Calculated properties

[HSE06@PBE] chalcopyrite ZnSiP2(110) (I-42d), 7.6 Å thick: E_vac − E_CBM = 4.37 eV